Pt2CdZn (space group P4/mmm) / DFT-r2SCAN (remark: not checked against measurements) / combined area of the spin-up and spin-down Fermi surfaces: 26.3 Å⁻² / v_F (Fermi-surface average): 12.2 ×10⁵ m/s / N(E_F): 0.229 states/(eV atom)
CaPd2P2 (space group I4/mmm) / LAK (remark: not checked against measurements) / combined area of the spin-up and spin-down Fermi surfaces: 23.0 Å⁻² / v_F (Fermi-surface average): 7.02 ×10⁵ m/s / N(E_F): 0.345 states/(eV atom)
V3B4 (space group Immm) / TASK (remark: not checked against measurements) / combined area of the spin-up and spin-down Fermi surfaces: 32.4 Å⁻² / v_F (Fermi-surface average): 4.91 ×10⁵ m/s / N(E_F): 0.364 states/(eV atom)
Au (space group Fm-3m) / DFT-r2SCAN (remark: not checked against measurements) / combined area of the spin-up and spin-down Fermi surfaces: 35.9 Å⁻² / v_F (Fermi-surface average): 14.5 ×10⁵ m/s / N(E_F): 0.269 states/(eV atom)
L12 TiIr3 / DFT-r2SCAN (remark: not checked against measurements) / combined area of the spin-up and spin-down Fermi surfaces: 38.0 Å⁻² / v_F (Fermi-surface average): 5.92 ×10⁵ m/s / N(E_F): 0.712 states/(eV atom)
YMgCu4 (space group F-43m) / r2SCAN + SOC (remark: not checked against measurements) / combined area of the spin-up and spin-down Fermi surfaces: 23.2 Å⁻² / v_F (Fermi-surface average): 5.87 ×10⁵ m/s / N(E_F): 0.395 states/(eV atom)
Pt2Al3 (space group P-3m1) / LAK (remark: not checked against measurements) / combined area of the spin-up and spin-down Fermi surfaces: 17.7 Å⁻² / v_F (Fermi-surface average): 10.9 ×10⁵ m/s / N(E_F): 0.164 states/(eV atom)
Li2AgSn (space group F-43m) / DFT-r2SCAN (remark: not checked against measurements) / combined area of the spin-up and spin-down Fermi surfaces: 25.1 Å⁻² / v_F (Fermi-surface average): 10.8 ×10⁵ m/s / N(E_F): 0.259 states/(eV atom)
C14 ScOs2 / DFT-HSE06 (remark: not checked against measurements) / combined area of the spin-up and spin-down Fermi surfaces: 26.3 Å⁻² / v_F (Fermi-surface average): 4.05 ×10⁵ m/s / N(E_F): 0.759 states/(eV atom)
Heusler Rh2CuSn (space group Fm-3m) / RPBE (remark: not checked against measurements) / combined area of the spin-up and spin-down Fermi surfaces: 21.6 Å⁻² / v_F (Fermi-surface average): 6.52 ×10⁵ m/s / N(E_F): 0.456 states/(eV atom)
4H hexagonal elemental silver / TASK (remark: not checked against measurements) / combined area of the spin-up and spin-down Fermi surfaces: 35.8 Å⁻² / v_F (Fermi-surface average): 15.9 ×10⁵ m/s / N(E_F): 0.249 states/(eV atom)
SrCu2Ga (space group R-3m) / RPBE (remark: not checked against measurements) / combined area of the spin-up and spin-down Fermi surfaces: 25.5 Å⁻² / v_F (Fermi-surface average): 8.03 ×10⁵ m/s / N(E_F): 0.540 states/(eV atom)
alpha-titanium / DFT-r2SCAN (remark: not checked against measurements; the lattice has imaginary phonons at 295 K in one or more functionals) / combined area of the spin-up and spin-down Fermi surfaces: 25.7 Å⁻² / v_F (Fermi-surface average): 3.74 ×10⁵ m/s / N(E_F): 0.793 states/(eV atom)
YPd (space group Cmcm) / DFT-r2SCAN (remark: not checked against measurements) / combined area of the spin-up and spin-down Fermi surfaces: 24.5 Å⁻² / v_F (Fermi-surface average): 5.78 ×10⁵ m/s / N(E_F): 0.633 states/(eV atom)
titanium aluminum carbide 312 (space group P6_3/mmc) / LAK (remark: not checked against measurements) / combined area of the spin-up and spin-down Fermi surfaces: 15.1 Å⁻² / v_F (Fermi-surface average): 4.65 ×10⁵ m/s / N(E_F): 0.281 states/(eV atom)
Au3Cd (space group Pm-3m) / RPBE (remark: not checked against measurements) / combined area of the spin-up and spin-down Fermi surfaces: 33.6 Å⁻² / v_F (Fermi-surface average): 12.9 ×10⁵ m/s / N(E_F): 0.311 states/(eV atom)
fluorite-type platinum dialuminide (space group Fm-3m) / r2SCAN + SOC (remark: not checked against measurements) / combined area of the spin-up and spin-down Fermi surfaces: 35.7 Å⁻² / v_F (Fermi-surface average): 10.4 ×10⁵ m/s / N(E_F): 0.380 states/(eV atom)
CaPt2Ge2 (space group P4/nmm) / DFT-PBEsol (remark: not checked against measurements; the lattice has imaginary phonons at 295 K in one or more functionals) / combined area of the spin-up and spin-down Fermi surfaces: 23.4 Å⁻² / v_F (Fermi-surface average): 6.09 ×10⁵ m/s / N(E_F): 0.452 states/(eV atom)
antifluorite dirhodium phosphide / LAK (remark: not checked against measurements) / combined area of the spin-up and spin-down Fermi surfaces: 31.8 Å⁻² / v_F (Fermi-surface average): 9.18 ×10⁵ m/s / N(E_F): 0.304 states/(eV atom)
L12 MgAg3 (space group Pm-3m) / DFT-PBEsol (remark: not checked against measurements) / combined area of the spin-up and spin-down Fermi surfaces: 35.7 Å⁻² / v_F (Fermi-surface average): 13.2 ×10⁵ m/s / N(E_F): 0.288 states/(eV atom)
Ag2ScAl (space group Fm-3m) / RPBE (remark: not checked against measurements) / combined area of the spin-up and spin-down Fermi surfaces: 21.4 Å⁻² / v_F (Fermi-surface average): 6.29 ×10⁵ m/s / N(E_F): 0.437 states/(eV atom)
β-zirconium monosilicide / r2SCAN + SOC (remark: not checked against measurements) / combined area of the spin-up and spin-down Fermi surfaces: 12.9 Å⁻² / v_F (Fermi-surface average): 6.33 ×10⁵ m/s / N(E_F): 0.241 states/(eV atom)
AgCd (space group Pm-3m) / DFT-HSE06 (remark: not checked against measurements; the lattice has imaginary phonons at 295 K in one or more functionals) / combined area of the spin-up and spin-down Fermi surfaces: 33.4 Å⁻² / v_F (Fermi-surface average): 17.4 ×10⁵ m/s / N(E_F): 0.226 states/(eV atom)
ScNi (space group Pm-3m) / DFT-HSE06 (remark: not checked against measurements; this method has a lower state, which isn't used) / combined area of the spin-up and spin-down Fermi surfaces: 42.5 Å⁻² / v_F (Fermi-surface average): 7.95 ×10⁵ m/s / N(E_F): 0.524 states/(eV atom)
MgCuSn (space group F-43m) / RPBE (remark: not checked against measurements) / combined area of the spin-up and spin-down Fermi surfaces: 27.2 Å⁻² / v_F (Fermi-surface average): 10.4 ×10⁵ m/s / N(E_F): 0.356 states/(eV atom)
LiIrGa2 (space group Fm-3m) / LAK (remark: not checked against measurements) / combined area of the spin-up and spin-down Fermi surfaces: 36.2 Å⁻² / v_F (Fermi-surface average): 9.82 ×10⁵ m/s / N(E_F): 0.341 states/(eV atom)
B20 cobalt monosilicide (space group P2_13) / DFT-HSE06 (remark: not checked against measurements; this method has a lower state, which isn't used) / combined area of the spin-up and spin-down Fermi surfaces: 0.949 Å⁻² / v_F (Fermi-surface average): 2.21 ×10⁵ m/s / N(E_F): 0.0431 states/(eV atom)
Ti2PbC MAX phase / DFT-r2SCAN (remark: not checked against measurements) / combined area of the spin-up and spin-down Fermi surfaces: 24.1 Å⁻² / v_F (Fermi-surface average): 5.19 ×10⁵ m/s / N(E_F): 0.523 states/(eV atom)
PtAg3 (space group Pm-3m) / DFT-HSE06 (remark: not checked against measurements) / combined area of the spin-up and spin-down Fermi surfaces: 28.9 Å⁻² / v_F (Fermi-surface average): 12.7 ×10⁵ m/s / N(E_F): 0.264 states/(eV atom)
Al2Y (space group Fd-3m) / TASK (remark: not checked against measurements) / combined area of the spin-up and spin-down Fermi surfaces: 16.7 Å⁻² / v_F (Fermi-surface average): 5.72 ×10⁵ m/s / N(E_F): 0.465 states/(eV atom)
CsCl-type PdIn / r2SCAN (VASP) (remark: not checked against measurements) / combined area of the spin-up and spin-down Fermi surfaces: 33.8 Å⁻² / v_F (Fermi-surface average): 11.9 ×10⁵ m/s / N(E_F): 0.307 states/(eV atom)
Al6Re (space group Cmcm) / LAK (remark: not checked against measurements) / combined area of the spin-up and spin-down Fermi surfaces: 10.6 Å⁻² / v_F (Fermi-surface average): 6.22 ×10⁵ m/s / N(E_F): 0.190 states/(eV atom)